Calculated properties

With DFT-PBE, we obtain for orthorhombic RuTiBa2O6 in Amm2 (remark: doubtful) a largest single-site spin moment (m_max) of 0.384 Bohr magnetons.

With MACE-MPA-0 (machine-learned potential), we obtain for trigonal ordered PbSe0.5Te0.5 in P3m1 (remark: without LO-TO splitting) a highest optical phonon frequency at Γ of 110 cm^-1.

With DFT-PBEsol, we obtain for orthorhombic CuCoNb in Imma (+2.4% strain along [001], no Poisson relaxation) a total magnetic moment per atom of 0.12 μB per atom.

With HSE06@PBE, we obtain for Mg5ZnTe6 in P31m a calculated min. direct gap of 2.968 eV.